[DFT-LDA] Ge4SSe3, free-standing 2D crystal: electron affinity (EA) = 3.62 eV
[DFT (PBEsol)] (11-20) PtNi3Cu2Al4 surface (No. 156), slab thickness = 8.0 Å: surface energy = 1.70 J/m2
[PBEsol+DMFT] BaVNiAs2 (No. 119): maximum dynamically screened moment of a d shell in the paramagnetic state = 1.058 Bohr magnetons, max. d-shell μ_inst = 2.143 Bohr magnetons, ratio of the quasiparticle effective mass to the band mass = 2.068
[DFT (r2SCAN)] Hf4CuGa (P4/mcc), (101) surface, 4.0 Å film: WF = 3.72 eV
[r2SCAN+rVV10] Co3Si (No. 194), substitutional Ti on the Si site (Ti_Si), sublattice concentration 1/6: energy of substitution = 0.48 eV
[DFT (r2SCAN)] NbRh7 (No. 225), neutral Nb monovacancy (V_Nb), supercell of 32 atoms: average outward relaxation of the first-neighbor shell around the defect = -0.015 Å, largest displacement magnitude among host-lattice atoms = 0.015 Å
[DFT (r2SCAN)] Co2ZnB (No. 11): lattice parameter along the a axis = 2.661 Å, b lattice parameter = 5.263 Å, lattice constant c = 5.752 Å, crystal density = 8.223 g/cm^3, avg. NN distance rNN = 2.086 Å, average distance d_avg from Co to the 3 nearest atoms = 1.994 Å
[DFT (PBEsol)] InGaAl3Sb5 (Cm): formation energy from the elements = -0.10 eV/atom
[DFT (PBEsol)] CaPdZn2Ge (C2), Au substituting for Zn (5-fold site), 1 in 10 (remark: doubtful: it relaxed to a cell whose proportions differ from the given one's by over 8%): energy of substitution = -0.33 eV
[optB88-vdW] (100) Hf4Se surface (No. 122), slab thickness = 12.4 Å: calculated band gap = 0.00 eV
[PET-OMAD-S (machine-learned potential)] MgCdHg2S4 (No. 121): K0 = 58 GPa
[DFT (r2SCAN)] Mg4IrPdIn2 (P-6m2): density of states N(E) averaged over approximately EF ± 0.4 eV = 0.425 states/eV per atom